With ωB97X-D3(BJ), we obtain for gaseous In(acac) (name: (acetylacetonato)indium) an indium–oxygen distance (centre to ligand) of 2.228 angstrom and a θ(O–In–O) of 80 °.
With hybrid DFT (HSE06), we obtain for a C-on-O substitution in alpha-Ga2O3 (charge state +4, C relaxed off-center, resembling an interstitial–vacancy pair) a smallest eigenvalue of the on-site force-constant matrix of C of 7.8 eV/Å², an on-site force constant of C along the intermediate principal axis of 41.0 eV/Å² and a C self-force constant along the stiffest principal axis of 46.3 eV/Å².
With HSE06 ΔSCF on HSE06+D3(BJ) geometries, we obtain for an O atom (bonded to 2 Hf at 1.97 to 1.98 Å with an angle of 133°; 2.2 Å into the amorphous HfO2 from the interface) in a stack of 1L WS2 covered by amorphous HfO2 (remark: atoms' shifts narrowly missed their lab check; one small model of the interface) an O 1s XPS peak shift towards higher binding energy from the average position inside the amorphous HfO2 of -0.91 eV.
Calculations on V_N in a monoclinic-ZrO2(010) stack between TiN(001) electrodes (4.2 Å deep in the electrode from interface 1, site with 6 Ti nearest neighbours, areal density 9.2×10¹³ cm⁻²) with DFT (r2SCAN) (remark: one site in one model) yield a minimum Ti-Ti distance across the vacant site of 3.03 angstrom.
With PBE0-D3(BJ)/SMD//B3LYP-D4, we obtain for the aqueous cleavage of the Ga-O bond of [Ga(OH)3-OSi(OH)3]⁻ (a cluster model of a silicate of Ga) by water (hydrolytic cleavage in neat water with 3 additional explicit waters) (remark: this method missed its lab check; the change with temperature is unreliable; the metal has fewer neighbors than in many solids, so may react far more easily than its film; the metal may hold too few waters; ωB97M-V's barriers on metals are below measured ones; forms with a further bridge, which can be much lower, were left out) a log10 k (Eyring, per bond, k in s⁻¹, 80 °C, pure water) of 1.5 and a log10 k (Eyring, per bond, k in s⁻¹, 160 °C, pure water) of 1.7.
With HISS, we obtain for one F atom replacing one O atom in amorphous Ga-Zn oxide (Ga:Zn atomic ratio 1:5) (O site originally coordinated by two Ga at 1.80 and 1.82 Å and one Zn at 1.96 Å) (remark: a learned potential made the glass; not checked against measurements; one site in one model; the ion has left its site, so it's more like an interstitial near a neutral vacancy; a lower form of another sort isn't counted) a transition level (+1/-1) below E_c of 0.21 eV.
Calculations on an N atom (bonded to 2 C and Si, and to Al of the surface) of intact adsorbed SiH3(NEt2) on amorphous Al2O3 with 7.2 OH groups/nm² (at a coverage of 0.90/nm²) with r²SCAN ΔSCF on r²SCAN+rVV10 geometries (remark: not checked against measurements; one small patch, and a learned potential made the glass; the surface is metastable, as it has a lower form) yield a core-level N 1s binding-energy shift (relative to N bonded to 2 C and Si in gaseous SiH3(NEt2)) of 0.84 eV, an initial-state part of the N 1s shift (relative to N bonded to 2 C and Si in gaseous SiH3(NEt2)) of 1.92 eV and a final-state (screening) part of the N 1s shift (relative to N bonded to 2 C and Si in gaseous SiH3(NEt2)) of -1.08 eV.
With r²SCAN-D4//ωB97X-D3(BJ), we obtain for the gas-phase dissociative electron attachment e⁻ + Ti(OMe)3(SMe) → Ti(OMe)3⁻ + SMe (remark: not checked against measurements) a thermodynamic threshold energy at 0 K of 3.10 eV.